Task: estimate the PET-OMat-S (machine-learned potential) result for Ca2MgH6 (P-3m1, trigonal).
Answer: ΔH_f -0.42 eV atom⁻¹

Q: What does r2SCAN give for TiNiIn (P6_3/mmc, hexagonal)?
A: The ρ is 7.824 g/cc, the average nearest-neighbor distance is 2.626 Å, the unit cell dimension a is 4.456 Å, the unit-cell parameter c is 5.465 Å and the mean separation ⟨d⟩ between nickel and its 11 closest neighbors is 2.787 Å.

Task: estimate the SCAN result for CaCo2SiGe (I4mm).
Answer: computed band gap 0.00 eV

Q: What does SCAN+rVV10 give for Nb2C (P-3m1)?
A: The ΔH_f is -0.59 eV atom⁻¹.
Experiment gives Nb2C (phase not stated) a formation enthalpy of -45.4 kcal/mol (298 K).

Q: What does BLYP give for InNbO4 (P2_12_12, orthorhombic) (remark: doubtful: it includes the strain energy of another functional's geometry)?
A: The ΔH_f is -2.26 eV atom⁻¹.

Task: estimate the r2SCAN result for ordered Cs0.5K0.5GaPb (P4mm, tetragonal).
Answer: electronic density of states near the Fermi level (within about 0.4 eV) 0.285 states/eV per atom

Task: estimate the MACE-MPA-0 (machine-learned potential) result for YGaCO (P6_3mc, hexagonal).
Answer: ΔH_f -1.39 eV atom⁻¹

Task: estimate the PET-OMAD-S (machine-learned potential) result for In4AlBP2Bi4 (C222, orthorhombic) (2/2 superlattice).
Answer: cell volume per atom 29.2 Å³ per atom

Task: estimate the r2SCAN result for Y3ZrIr2Rh2 (P4mm, tetragonal) (2/2 superlattice).
Answer: computed band gap 0.00 eV

Q: What does MACE-MPA-0 (machine-learned potential) give for SrCaAg (Cmcm, orthorhombic)?
A: The bulk modulus B is 20 GPa.

Q: What does PET-OMat-S (machine-learned potential) give for Cd5Y (Cmmm)?
A: The G_H is 14.29 GPa, the E_Hill is 39.10 GPa, the Γ-point frequency of the computational cell's topmost phonon branch is 147.6 cm⁻¹, the Poisson's ratio (Hill) is 0.369, the longitudinal wave velocity of the polycrystalline aggregate is 3.002 km s⁻¹ and the speed of sound (shear waves, polycrystal) is 1.370 km s⁻¹.

Task: estimate the PBE0 result for MgZnSbN3 (Cm, monoclinic) (1/1 superlattice).
Answer: computed band gap 2.79 eV